First-principles data

When the Mössbauer hyperfine parameters of 99Ru in tetragonal Ti5RuPd4 (P4/mmm, #123) is calculated with DFT-r2SCAN, the isomer shift (IS) at the Ru site relative to Ru metal is 0.16 mm/s, the nuclear quadrupole coupling constant of ruthenium is 0.43 mm/s, the electric field gradient V_zz at Ru is 5.58 ×10²¹ V/m² and the η_Q(Ru) is 0.00.
When Zr4RhCu (P4/mmm) is calculated with DFT-r2SCAN, the nearest-neighbour Zr–Rh distance is 2.84 Å and the nearest-neighbour Zr–Cu distance is 2.87 Å.
When La2In3Si (Pmm2) is calculated with DFT-r2SCAN, the (ρλ)_max (worst transport axis) is 32.2 ×10⁻¹⁶ Ω m².
We ran DFT-r2SCAN on cubic La6Mg23P (Fm-3m, #225) (remark: metallic, and in good metals electrons carry most of the heat) and found that its electron thermal conductivity k_e at 300 K (WF law) is 6.5 W/m-K, its bulk-to-shear modulus ratio is 1.84, its longitudinal wave velocity is 4.82 km s⁻¹, its transverse sound velocity is 2.71 km s⁻¹, its mean sound velocity v_m is 3.01 km s⁻¹, its θ_Debye is 302 K and its lower limit of lattice thermal conductivity is 0.65 W/m-K.
When monoclinic Sc2Mg3Ag2 (C2/m, #12) is calculated with DFT-r2SCAN, the bandwidth of hyperbolic dispersion is 0.00 eV and the mean ε2 over 800–2500 nm (interband only, no Drude term) is 34.
When Ca2FeAl2HSi4BO16 (P-1) is calculated with r²SCAN+U, the energy above the convex hull is 0.0 meV/atom and the mass per unit volume is 3.32 g/cm3. When it is measured, the density is 3.3 g/cm³ (axinite).
When K2NiF4-type Ba2RuO4 (I4/mmm, #139) is calculated with DFT-r2SCAN, the unscreened Drude plasma energy is 2.43 eV, the unscreened plasma energy (minimum over polarisation directions) is 0.54 eV, the ħω of the lowest plasmon is 1.25 eV, the photon-energy span of the clear window above the plasmon is 0.83 eV, the solar absorptance of an opaque sample is 74 % and the VLT (10 nm film) is 78 %.
When rhombohedral LiNpSe2 (R-3m, #166) is calculated with DFT-r2SCAN, the magnetization M is 1.00 Bohr magnetons per atom.
We ran DFT-r2SCAN on YScAl2 (P4/mmm) and found that its unscreened Drude plasma energy is 3.69 eV, its ħω of the lowest plasmon is 14.08 eV, its solar absorptance of an opaque sample is 43 %, its VLT (10 nm film) is 17 %, its bandwidth of hyperbolic dispersion is 0.00 eV and its mean ε2 over 800–2500 nm (interband only, no Drude term) is 21.
When orthorhombic YVFe10Co (Imm2, #44) is calculated with DFT-r2SCAN, the nearest-neighbour V–Fe distance is 2.33 Å, the nearest-neighbour Fe–Co distance is 2.39 Å, the Fe–Fe nearest-neighbor distance is 2.39 Å and the nearest-neighbour Y–Fe distance is 2.95 Å.
We ran r²SCAN+rVV10 on tetragonal BaRhIrSb2 (I-4m2, #119) and found that its interband imaginary permittivity ε″ at 3 eV is 11 and its interband imaginary permittivity ε″ at 5 eV is 6.7.
We ran DFT-r2SCAN on orthorhombic YOF (Pnma, #62) and found that its average volume of yttrium atoms by Bader partitioning is 12.5 Å3, its average volume of oxygen atoms by Bader partitioning is 14.3 Å3 and its average volume of fluorine atoms by Bader partitioning is 14.4 Å3.
When Sr3Au4Zn7 (C2/m) is calculated with DFT-r2SCAN, the PDOS(E_F) of strontium 4d orbitals per eV per atom of Sr is 0.56, the PDOS(E_F) of gold 5d orbitals per eV per atom of Au is 0.051 and the PDOS(E_F) of zinc 3d orbitals per eV per atom of Zn is 0.005.
We ran DFT-r2SCAN on orthorhombic La3Rh6Bi5 (Pmmn, #59) and found that its average volume of lanthanum atoms by Bader partitioning is 22.7 Å3, its average volume of rhodium atoms by Bader partitioning is 21.3 Å3 and its average volume of bismuth atoms by Bader partitioning is 25.6 Å3.
When Ta2NbPd8 (C2/m) is calculated with DFT-r2SCAN, the volume is 15.6 Å^3/atom.
When hexagonal Mo4ZnGaC2 (P-6m2, #187) is calculated with DFT-r2SCAN, the C_abs/V of a small sphere in water (400–700 nm) is 12 μm²/μm³ and the C_abs/V of a small sphere in water (700–1350 nm) is 4.5 μm²/μm³.
When triclinic C11H9F3N2O3 (P-1, #2) is calculated with r²SCAN+rVV10, the 2p-projected electron count per N site in the occupied bands is 2.8, the DOS-weighted average of E − E_VBM over occupied N 2p states is -4.40 eV, the 2p-projected electron count per F site in the occupied bands is 5.2 and the DOS-weighted average of E − E_VBM over occupied F 2p states is -5.60 eV.
We ran DFT-r2SCAN on rhombohedral Zr2SbAs (R3m, #160) and found that its volume is 22.4 Å^3/atom.
When Ti2MnCo (P4/mmm) is calculated with DFT-r2SCAN, the volume is 13.0 Å^3/atom.
When orthorhombic CaNi2AsN (Cmcm, #63) is calculated with DFT-HSE06, the calculated energy gap is 0.00 eV.
When MoNi2Ir (I-4m2) is calculated with DFT-r2SCAN, the (ρλ)_max (worst transport axis) is 8.88 ×10⁻¹⁶ Ω m².
We ran DFT-r2SCAN on orthorhombic La2CuScSe5 (Cmc2_1, #36) and found that its 5d-projected electron count per La site in the occupied bands is 1.8, its 4f-projected electron count per La site in the occupied bands is 0.2, its DOS-weighted average of E − E_VBM over occupied La 4f states is -2.20 eV, its 3d-projected electron count per Cu site in the occupied bands is 9.7, its DOS-weighted average of E − E_VBM over occupied Cu 3d states is -2.08 eV and its 3d-projected electron count per Sc site in the occupied bands is 1.7.
When monoclinic MnAu6Sn (C2/m, #12) is calculated with DFT-r2SCAN, the (ρλ)_max (worst transport axis) is 16.0 ×10⁻¹⁶ Ω m² and the current spin polarisation P is 40 %.
We ran r²SCAN+U on rhombohedral ScWF6 (R-3, #148) and found that its stiffness matrix element C11 is 31.3 GPa, its stiffness matrix element C12 is -12.6 GPa, its stiffness matrix element C13 is 15.2 GPa, its stiffness matrix element C33 is 45.2 GPa, its stiffness matrix element C44 is 37.6 GPa and its stiffness matrix element C14 is -21.1 GPa.